In3SiCP2N in Pm by HSE06 (remark: doubtful: it includes the strain energy of another functional's geometry) => E_f 0.11 eV per atom
BePb2STe2 in I4/mmm by PBEsol => E_f -0.13 eV per atom
LiNbPtZn in F-43m by PBEsol => E_f -0.46 eV per atom
CsGdO2 in P6_3/mmc by MACE-MPA-0 (machine-learned potential) => E_f -2.71 eV per atom